First-principles data

## Y6Cu5Au in Cmmm
DFT-r2SCAN results
wavelength of the dip in R(λ): 400 nm
reflectance at the dip: 29 %

## Cu2TeBr in P4mm, tetragonal
r²SCAN+rVV10 results
wavelength of the dip in R(λ): 480 nm
reflectance at the dip: 14 %

## La2PtAg in P21/m, monoclinic
DFT-r2SCAN results
wavelength of the dip in R(λ): 480 nm
reflectance at the dip: 37 %

## AuSb4 in P21/c
r²SCAN+rVV10 results
wavelength of the dip in R(λ): 460 nm
reflectance at the dip: 54 %

## TaRuRhGa in I-4m2, tetragonal
DFT-r2SCAN results
wavelength of the dip in R(λ): 750 nm
reflectance at the dip: 46 %

## BaMgAu4Ga2 in R-3m, rhombohedral
DFT-r2SCAN results
wavelength of the dip in R(λ): 530 nm
reflectance at the dip: 61 %

## CuNi2Te4 in Fd-3m, cubic
DFT-r2SCAN results
wavelength of the dip in R(λ): 650 nm
reflectance at the dip: 50 %

## ScMgGa4 in Immm
DFT-r2SCAN results
wavelength of the dip in R(λ): 700 nm
reflectance at the dip: 63 %

## Ti5Co4Au in P4/mmm, tetragonal
DFT-r2SCAN results
wavelength of the dip in R(λ): 620 nm
reflectance at the dip: 45 %

## AgPd4Se8 in F-43m, cubic
DFT-r2SCAN results
wavelength of the dip in R(λ): 450 nm
reflectance at the dip: 49 %

## LaPt2CuZn in I-4m2, tetragonal
DFT-r2SCAN results
wavelength of the dip in R(λ): 560 nm
reflectance at the dip: 45 %

## Fe5Co in P4/mmm, tetragonal
DFT-r2SCAN results
wavelength of the dip in R(λ): 440 nm
reflectance at the dip: 49 %

## TmIr3B2 in P6/mmm, hexagonal
DFT-r2SCAN results
wavelength of the dip in R(λ): 670 nm
reflectance at the dip: 51 %

## La3Co4Sn13 in Pm-3n
DFT-r2SCAN results
wavelength of the dip in R(λ): 440 nm
reflectance at the dip: 56 %

## SrLaGa4 in Immm, orthorhombic
DFT-r2SCAN results
wavelength of the dip in R(λ): 540 nm
reflectance at the dip: 40 %

## ZrPt6Ga in P4/mmm, tetragonal
DFT-r2SCAN results
wavelength of the dip in R(λ): 490 nm
reflectance at the dip: 55 %

## Ba2MgPtAu in P4/nmm, tetragonal
DFT-r2SCAN results
wavelength of the dip in R(λ): 620 nm
reflectance at the dip: 42 %

## La4Bi2SbAs in P2/m
r²SCAN+rVV10 results
wavelength of the dip in R(λ): 600 nm
reflectance at the dip: 33 %

## V4Ru3Ir in Pmmm
DFT-r2SCAN results
wavelength of the dip in R(λ): 510 nm
reflectance at the dip: 55 %

## Ni20Sn3B6 in Fm-3m, cubic
DFT-r2SCAN results
wavelength of the dip in R(λ): 480 nm
reflectance at the dip: 43 %

## V2Mn3Si in Cmmm
DFT-r2SCAN results
wavelength of the dip in R(λ): 550 nm
reflectance at the dip: 49 %

## ScHfPdPt in F-43m, cubic
DFT-r2SCAN results
wavelength of the dip in R(λ): 440 nm
reflectance at the dip: 16 %

## Sc2Cu7 in R-3m
DFT-r2SCAN results
wavelength of the dip in R(λ): 480 nm
reflectance at the dip: 45 %

## La2PtCu3Ge4 in P-4m2, tetragonal
DFT-r2SCAN results
wavelength of the dip in R(λ): 620 nm
reflectance at the dip: 49 %